Computed values

Task: estimate the r²SCAN result for L10 CrPt in P4/mmm.
Answer: density of states at the Fermi energy 0.55 per eV per atom

Task: estimate the r²SCAN result for LaPd6Au in P4/mmm.
Answer: density of states at the Fermi energy 0.59 per eV per atom

Q: What does r2SCAN+rVV10 give for In3BiSe in P21/m?
A: The density of states at the Fermi energy is 0.013 per eV per atom.

Q: What does r²SCAN give for CaY2Ni4Ga2 in C2/m?
A: The density of states at the Fermi energy is 0.62 per eV per atom.